Calculated properties

Crystal; Case; Functional; Remark; Result
formation of [Ce(C4H4O6)(H2O)6]⁺ from [Ce(H2O)8]³⁺ and C4H4O6²⁻ in aqueous solution with release of 2 H2O; ligand, in any protonation state: L-tartrate; PBE0-D3(BJ)/SMD//B3LYP-D4 with 12 explicit outer waters; "the same calculation in ωB97M-V/SMD missed its lab check; the method's mean absolute error on like measurements is 2.2 log units"; log10 of the complex formation constant at 25 °C 4.6
non-crystalline In–Ga–Zn oxide with [In]:[Ga]:[Zn] = 1:1:2; "O atom (of a hydroxyl; neighbours Zn at 1.92 Å (which has 4 O), Zn at 2.01 Å (4 O), In at 2.45 Å (6 O); H at 0.988 Å; 0.99 Å from the defect) at interstitial H (charge +1; as a hydroxyl; nearest metals Zn at 2.3 Å, Zn at 2.5 Å, Ga at 2.5 Å, In at 2.9 Å and Ga at 3.0 Å), 1 eV broadening, energies calibrated against the measured ZnO peak"; r²SCAN with a full core hole; "such values missed their lab check; a learned potential made the glass"; "O K-edge XANES onset energy at σ = 0.25 Mb 533.91 eV; center of gravity of the O K-edge absorption from 528 to 548 eV 539.45 eV; location of the 1st of 2 maxima in the O K-edge absorption cross-section 539.0 eV; photon energy of O K-edge absorption peak 2 of 2 546.7 eV"
gas-phase dissociative ionization e⁻ + Pd(allyl)(NH2) → Pd(NH2)⁺ + allyl + 2 e⁻; -; r²SCAN-D4//ωB97X-D3(BJ); not checked against measurements; thermochemical threshold at 0 K 10.66 eV
β-trisilicon tetranitride; Ge_Si-H_i associate, charge state -1, Cs symmetry; r2SCAN; -; "hydrogen–nitrogen bond distance in the defect center 1.011 angstrom; H...N separation between the hydrogen of the defect and the closest acceptor it points towards 2.276 angstrom; total spin moment m_spin 0 μB"
amorphous Ga2O3; "Ga atom (bonded to 4 O; 3.28 Å from the defect) at an O vacancy holding one H (charge +1; as H on metal; the missing O was bonded to 3 Ga; nearest metals Ga at 1.8 Å, Ga at 1.8 Å, Ga at 2.6 Å, Ga at 3.1 Å and Ga at 3.4 Å)"; HSE06 on r²SCAN geometries; "such values missed their lab check; a learned potential made the glass"; gallium-71 quadrupolar coupling C_Q 23.2 MHz
N on O's site in amorphous InGaZnO4 of low density (4.75 g/cm³); at an O site originally bonded to Ga at 1.84 Å, Ga at 2.02 Å, In at 2.25 Å, Zn at 2.35 Å; DD-PBE0; "a learned potential made the glass; not checked against measurements, and a related check on crystals missed; one site in one model"; energy change on filling the oxygen vacancy from ½N2 (charge 0 before and -1 after, Fermi level at the conduction band edge, negative if favourable) -1.08 eV
amorphous HfO2 with 6.7 OH per nm²; reaction MoOF4 → MoOF3* + F*, 1.19 nm² cell; ωB97M-V//r²SCAN+rVV10; "not checked against measurements; one patch of a glass that a learned potential made; other bonds change too"; E(adsorbed products) − E(separated reactants) -2.33 eV
the gas-phase addition MoOF4 + NH3 → Mo(NH2)(OH)F4; -; ωB97X-D3(BJ) (ωB97X-V for some structures); -; "entropy of the singlet transition state relative to the separated reactants at 298 K and 1 bar -142.7 J/(mol K); ZPE correction to the singlet barrier height measured from the isolated reactants -1.2 kJ/mol"